First-principles data

Tl2ZnSnBr6 (R-3); r2SCAN+rVV10; theoretical least direct gap: 2.38 eV; theoretical band gap with spin-orbit coupling: 1.85 eV
O7Si2VZr (C2, monoclinic); r2SCAN+U; energy above hull: 53 meV/atom; density: 3.99 g/cm³
Ga2P2Rb2S9 (Pmn21, orthorhombic); HSE; theoretical band gap: 3.7 eV
Br4K2Sn (P21212, orthorhombic); r2SCAN+rVV10; bulk over shear modulus: 2.09; longitudinal sound speed: 2.69 km/s; transverse sound speed: 1.46 km/s; mean sound speed: 1.62 km/s; Debye temperature: 148 K; minimum lattice thermal conductivity: 0.29 W/(m K)